Simulation summary

Ti2HfCN2 (space group Immm) was studied in DFT (LDA), where its mean density of states in a window of roughly ±0.2 eV centred on E<sub>F</sub> equals 0.336 states/eV per atom.
Within revPBE, orthorhombic MgY<sub>2</sub>NiAu (space group Cmmm) is found to have a mean density of states in a window of roughly ±0.2 eV centred on E<sub>F</sub> of 0.779 states/eV per atom.
Within DFT-PBE, cubic MnPtAgPb (space group F-43m) is found to have a mean density of states in a window of roughly ±0.2 eV centred on E<sub>F</sub> of 0.397 states/eV per atom, a ⟨v<sub>F</sub>⟩ of 6.322 10⁵ m/s, a spin polarisation near the Fermi level of -21.67 % and a largest local magnetic moment (spin contribution) of 4.375 Bohr magnetons.
Within DFT-r2SCAN, cubic NaZn<sub>2</sub> (space group Fd-3m) (pressurized to 2.5 GPa) (remark: doubtful) is found to have a mean density of states in a window of roughly ±0.2 eV centred on E<sub>F</sub> of 0.298 states/eV per atom.